DFT results

formula; space group; method; lowest zone-center optical phonon frequency (negative if imaginary) [1/cm]
Na2TiTeO6; Fm-3m; MACE-MPA-0 (machine-learned potential); -137.3